Simulation summary

With rev-vdW-DF2, we obtain for CH2CNHC on Ru(0001) a shortest adsorbate-to-substrate C–Ru bond distance of 1.98 Å, a shortest adsorbate-to-substrate N–Ru bond distance of 2.17 Å, a C–N bond length in the adsorbate of 1.43 Å, a N–H bond length in the adsorbate of 1.03 Å, an intra-adsorbate C–C bond length of 1.44 Å and a longest C–H bond in the adsorbed species of 1.10 Å.